Computed values

r²SCAN gives Ag1 Cu3 I4 (I-42m) a net magnetization of 0.0 μ_B/atom.
HSE06 gives Ge1 Li1 S2 (P-1) a net magnetization of 0.0 μ_B/atom.
r²SCAN predicts that Ge1 Sm1 Ti1 (P4/nmm) (remark: 4f moments left out) has a net magnetization of 0.1 μ_B/atom.
HSE06 predicts that BaSe (P63/mmc) has a net magnetization of 0.0 μ_B/atom.
r2SCAN+rVV10 predicts that Pt2BiSb (Pmmn) has a net magnetization of 0.0 μ_B/atom.
HSEsol gives In2 Mg9 O12 (C2/m) a net magnetization of 0.0 μ_B/atom.
r2SCAN+U+rVV10 predicts that Cs2Y2Ti3O10 (C2/c) has a net magnetization of 0.0 μ_B/atom.
r²SCAN predicts that cubic SrVO$_3$ (Pm-3m) has a net magnetization of 0.2 μ_B/atom.